First-principles data

DFT-r2SCAN run on Ti₂SeS₂ [P1̄] finished: atomic volume = 18.7 Å^3/atom